compound  case  theory  remark  result
amorphous indium zinc oxide with an atomic In:Zn ratio of 2:1  O atom (neighbours In at 2.05 Å (which has 5 O), In at 2.13 Å (4 O), In at 2.19 Å (5 O); 3.24 Å from the defect) at an O vacancy (charge 0; the missing O was bonded to 3 In and 1 Zn; nearest metals In at 2.0 Å, In at 2.1 Å, In at 2.5 Å, Zn at 2.8 Å and In at 3.0 Å), broadening of 1 eV, energy axis shifted so the ZnO peak matches experiment  r2SCAN with a full core hole  not checked against measurements; a learned potential made the glass; it may ionize in a larger cell  oxygen K-edge photoabsorption cross section at peak 1 of 2 0.61 Mb; O K-edge XAS peak cross-section (peak 2 of 2) 1.06 Mb
β-gallia  complex formed by a substitutional titanium impurity at the gallium site and a substitutional lithium impurity at the gallium site, charge +2, spin 3/2, on the Ga site with 4 O at a mean 1.84 Å and the Ga site with 6 O at a mean 2.00 Å, about Cs symmetry, nucleus: Ga with 6 O at 1.93 to 2.05 Å, 2.03 Å from the atom with the most spin, mean of 2 alike  PBEsol on HSE06 geometries  the ground state is unsure  ⁶⁹Ga nuclear quadrupole coupling eQV_zz/h 10.7 MHz; net unpaired spin inside the atomic Voronoi polyhedron -0.007 electrons
monoclinic hafnium dioxide  complex formed by a nitrogen interstitial defect and a substitutional tin impurity at the hafnium site, charge +2, spin 1/2, about C1 symmetry, nucleus: Sn with 6 O at 2.03 to 2.29 Å, part of the defect, 3.3 Å from the atom with the most spin  DD-PBE0 on HSE06 geometries  -  net unpaired spin inside the atomic Voronoi polyhedron 0.004 electrons
cyclo[C(CH3)CH2CH2CH2CH] adsorbed on Al-terminated D023-ZrAl3(110)  -  detailed balance with unit sticking on optB88-vdW//rev-vdW-DF2  the same calculation in rev-vdW-DF2 missed its lab check on binding energies  log10(kd/s⁻¹) for desorption at 200 °C 7.9; log10(kd/s⁻¹) for desorption at 300 °C 9.6; log10(kd/s⁻¹) for desorption at 400 °C 10.8
(110) surface of MgF₂  ligand transfer F* + GaCl3 → Cl* + GaFCl2, which hands Cl to a top Mg atom (originally bonded to 5 F), 1.58 nm^2 surface supercell  RPBE//r2SCAN+rVV10  not checked against measurements  adsorption energy before reaction (negative if bound) -0.25 eV
tetragonal perovskite lead titanium oxide  substitutional erbium impurity at the lead site  HSE  this method missed its lab check on levels  ZPL for capture of a valence-band hole (initial charge state 0) 2.85 eV; Franck–Condon shift for hole capture at charge 0 0.85 eV; average phonon energy for hole capture in charge state 0 79 meV; lower-bound Huang-Rhys factor for capture of a hole by the defect with charge 0 10.8; classical barrier ΔEb for non-radiative hole capture in the 0 charge state 1.18 eV; emission peak energy for radiative hole capture in charge state 0 2.00 eV
gas-phase dissociation RhCp(vtms) → Rh(vtms) + Cp  vtms: vinyltrimethylsilane  PBE0-D3(BJ)//ωB97X-D3(BJ)  not checked against measurements  bond cleavage energy at 0 K 3.50 eV
cubic boron nitride  substitutional silicon impurity at the boron site, charge 0, spin 1/2, about C3v symmetry, nucleus: Si with 4 N at 1.68 to 1.69 Å, part of the defect and with the most spin  PBEsol on HSE06 geometries  this charge is never the stable one; the cell is far too small for this state  net unpaired spin inside the atomic Voronoi polyhedron 0.037 electrons
3C-SiC(001)-2×1 with H on all other surface sites  reaction CH3Cl(g) → CH3* + Cl* (dissociative adsorption) at the two atoms of one dimer (bare Si and bare Si), periodic surface cell, 1.52 nm²  r2SCAN+rVV10  not checked against measurements  adsorption energy before reaction (negative if bound) -0.73 eV; E_rxn (product vs. separated reactants) -4.64 eV
amorphous 10:1:1 indium-gallium-zinc oxide  In atom (bonded to 6 O; 3.75 Å from the defect) at interstitial H (charge -1; as a hydroxyl; nearest metals In at 2.4 Å, In at 2.7 Å, In at 2.8 Å, Ga at 2.9 Å and In at 3.4 Å)  HSE06 on r2SCAN geometries  such values missed their lab check, which had only other elements; a learned potential made the glass; the structure isn't a minimum in HSE06; it may ionize in a larger cell; metals trap two of the electrons, and in HSE06 such forms are almost never as stable as charge +1; includes a lasting rearrangement of the glass  ¹¹⁵In NQCC (C_Q) 165 MHz
C_i near the Al₂O₃/4H-SiC(0001) interface  0.5 Å into the amorphous Al₂O₃ from interface 2, the C face, (0001̄), of 4H-SiC against Al₂O₃, bonded to 1 C + 3 Si at charge +2, bonded to 2 Al + 1 C + 1 Si at charge -4  HISS  one site in one model; includes a wider rearrangement of the stack; involves a charge that breaks a bond of the interface's own; the defect moves or rebonds away from this site; not converged with the cell's size; the same calculation in HSE06 missed its lab check  spacing of the (q/q−1) and (q+1/q) charge transition levels, U_eff = ε(q/q−1) − ε(q+1/q), at q = -3 0.24 eV
splitting of surface-bound CH₃OH into surface-bound CH₂OH and H on the rhodium (211) surface already carrying 1.7 cyclopentadienyl ligands per square nanometer  cell cross-section 1.78 nm^2  harmonic transition-state theory on optB88-vdW//rev-vdW-DF2  the same calculation in rev-vdW-DF2 missed its lab check on clean surfaces' barriers; the search may have missed a lower arrangement of the layer  log10(kf/s⁻¹) at 200 °C 7.0; log10(kf/s⁻¹) at 300 °C 7.8; log10(kf/s⁻¹) at 400 °C 8.5; 300 °C reverse rate constant per site at unit coverages, log10(k/s⁻¹) 4.6
amorphous indium zinc oxide with an atomic In:Zn ratio of 1:5  Zn atom (bonded to 4 O at 1.96 to 2.06 Å) (the higher in coupling of 2 such), melt-quench model no. 4, without defects  HSE06 on r2SCAN geometries  such values missed their lab check; a learned potential made the glass  ⁶⁷Zn quadrupole coupling C_Q (eQV_zz/h) 47.1 MHz
rutile germanium oxide  complex formed by an oxygen vacancy and a substitutional aluminum impurity at the germanium site, ground-state structure at each charge state q  DD-r2SCAN  its two charges lie on unlike sites or axes; not checked against measurements  (−/+) level relative to the valence band maximum 3.63 eV; d(ET − EV)/dp, +1/-1 level 0 meV/GPa; shift per unit pressure of the (+1/-1) trap depth measured from the conduction band edge, EC − ET 52 meV/GPa
p(2×2) asymmetric-dimer phase of bare Ge(100)  band of the skeletal bend at N bonded to two C and Ge (mixed with the Ge-N stretch of N bonded to two C and Ge; skeletal bend at Ge bonded to three Ge and N; one mode per cell) at the reacting site after the step Hf(NMe2)4 → Hf(NMe2)3* + NMe2*, supercell cross-section 1.3 nm²  r2SCAN+rVV10  the product may have lower forms  relative weight of the specified vibration in the band 37 %
initially bare Al(111), then modified (added F: 10.9 per nm²)  recoil ejection of AlF from the surface, kick along the outward normal to the group AlF as a whole, which has 4 Al-F bonds to the surface and whose Al lies 1.55 Å below the highest atom, 0.83 nm² cell at 0 K  PBEsol on r2SCAN geometries  the same calculation in r2SCAN missed its lab check on differences between elements' cohesive energies  rigid separation energy of neutral AlF from the surface (no atoms relaxed) 7.23 eV